Calculated properties

At the r2SCAN meta-GGA level, the (101̄) facet of AgHfRbSTe₂ (space group #11) shows an ionization energy of 1.8 eV.

At the r2SCAN meta-GGA level, the (100) surface of Cu2ZnSiTe2Se2 (space group C2) shows an ionization energy of 4.7 eV.

At the r2SCAN meta-GGA level, the (001) surface of Li2O (space group Pnma) shows an ionization energy of 4.0 eV.

According to r2SCAN meta-GGA, the (010) facet of CaLi₂N₆Na₂Si₂Sr₂ (space group #8) has an ionization energy of 2.2 eV.

According to r2SCAN meta-GGA, the (110) facet of NbO₃Rb (space group #99) has an ionization energy of 6.3 eV.

At the r2SCAN meta-GGA level, the (101̄0) facet of AlCLi (space group #186) shows an ionization energy of 2.5 eV.

At the r2SCAN meta-GGA level, the (01-12) surface of MgCdS2 (space group R32) shows an ionization energy of 6.2 eV.

According to r2SCAN meta-GGA, the (110) facet of half-Heusler HfRhSb has an ionization energy of 4.1 eV.

At the r2SCAN+rVV10 level, the (010) facet of GeO₄RbY (space group #62) shows an ionization energy of 5.6 eV.

At the r2SCAN meta-GGA level, the (001) surface of Gd2Mn2O7 (space group P21) shows an ionization energy of 5.6 eV.

According to r2SCAN meta-GGA, the (110) facet of As₄Cu₆Li₄Mg₂S₁₃ (space group #121) has an ionization energy of 5.4 eV.

At the r2SCAN+rVV10 level, the (001) surface of P2O3 (space group P21) shows an ionization energy of 6.0 eV.

According to r2SCAN+rVV10, the (110) facet of Al₂AsSb (space group #122) has an ionization energy of 5.3 eV.

According to r2SCAN meta-GGA, the (001) surface of CsLaTe4 (space group P4/nbm) has an ionization energy of 1.7 eV.

According to r2SCAN meta-GGA, the (0001) facet of AsLiO₆Te (space group #163) has an ionization energy of 7.9 eV.

At the r2SCAN meta-GGA level, the (100) facet of InO₄Ta (space group #109) shows an ionization energy of 7.9 eV.